Calculated properties

| Crystal | Space group | Case | Method | Theoretical E_gap [eV] |
|---|---|---|---|---|
| InAlS3 | R3c | -1% biaxial strain in the (0001) plane | GW (G0W0@PBE) | 2.67 |
| Co2YSi2 | #139 | at 5 GPa | HSE06 | 0.00 |
| HgZn2SeTe2 | P3m1 | on the lattice of PbZn2SeTe2 | LC-ωPBE | 4.14 |
| C2H10BN | #14 | at 1.5 GPa | B1WC | 7.83 |
| Cd2Zn3MgS2Se4 | #8 | - | PBE0 | 2.79 |
| Cd11Mn3 | #12 | - | MS-PBEl | 0.00 |
| Ge2H7N3O2 | #2 | - | HSE06+D3(BJ) | 4.87 |
| NaNCO | #160 | - | HSE06 | 5.87 |
| Ti2KF7 | #65 | - | PBEsol+DMFT | 1.94 |
| CuGe2 | #12 | - | HSE06 | 0.00 |
| BaAl2ZrO6 | R32 | - | HSE06@PBE | 4.98 |
| AuBiTe | C2/c | - | optB88-vdW | 0.21 |
| SnK2As2 | #72 | - | DSH | 1.92 |
| WPd4 | I4/m | on the lattice of WNi4 | HISS | 0.00 |
| ScCsTe2 | #194 | - | RS-DDH | 1.50 |
| Hf3Zr3PdSb2 | P-62m | +3% biaxial strain in the (0001) plane | PBEsol+DMFT | 0.00 |
| NiSr2O4 | #139 | spin polarization neglected | HSE06 | 0.00 |
| Sn3CdS3Te | #160 | constrained to the CdZn3S3Te lattice | r2SCAN | 0.00 |
| CuAgRhY3Mg3 | #174 | - | r2SCAN | 0.00 |
| Au4Y4SiGe3 | #8 | (010) biaxial strain, ε = -1.2% | HSE06 | 0.00 |
| BiInO3 | Pcca | - | DD-r²SCANH | 3.09 |
| barium magnesium tantalate | #164 | - | LDA | 3.33 |
| W3NbSe8 | #44 | - | WC | 0.00 |
| Y2Ru2O7 | Fd-3m | -1% biaxial strain in the (001) plane | optPBE-vdW | 0.00 |